With HSE, we obtain for the (100) Mo3Al8 surface (C2/m) (13.5 Å film) a computed VBM–CBM gap of 0.00 eV.

Calculations on ScIr2Ga4 (R-3m) with PET-MAD-S 1.6 (machine-learned potential) yield a lowest q = 0 optical phonon frequency ν_opt (minus sign if imaginary) of 71.83 cm-1.